{"formula": "GaInN2", "sg": "R-3m, rhombohedral", "xc": "PET-OMAD-S+D3(BJ) (machine-learned potential)", "mean atomic volume [Å³ per atom]": 10.8}
{"formula": "gamma-Si3N4", "xc": "LDA", "harmonic mean of the directional hole effective masses [m_e]": 0.773}
{"formula": "Al3P2As", "sg": "Imm2, orthorhombic", "xc": "PBE+D3", "formation energy per atom [eV atom⁻¹]": -0.58}
{"formula": "Cu2AlGaO4", "sg": "P-3m1", "xc": "PBE", "mean atomic volume [Å³ per atom]": 10.8}